Simulation summary

Within DFT-r2SCAN, ilmenite-type MgSnO3 [R-3] is found to have a self-trapped hole level depth of 1.81 eV and a hole self-trapping energy of 0.672 eV.